Computed values

| Crystal | Theory | Remark | Harmonic free energy of adsorption at 10 Pa (200 °C) [eV] | Harmonic free energy of adsorption at 10 Pa (300 °C) [eV] | Harmonic free energy of adsorption at 10 Pa (400 °C) [eV] |
|---|---|---|---|---|---|
| MoOI3(ads) on Mo(110) | optB88-vdW//rev-vdW-DF2 | the same calculation in rev-vdW-DF2 missed its lab check on binding energies; some starts fell apart, so it may be short-lived | -5.24 | -4.93 | -4.62 |